DFT results

HSE06 hybrid DFT run on PbSiO3 (lead(II) metasilicate) in Pcca finished: calculated least direct gap = 4.51 eV
r2SCAN meta-GGA run on PbSeO3 (lead(II) selenite) in P41 finished: net magnetic moment = 0.00 μB per atom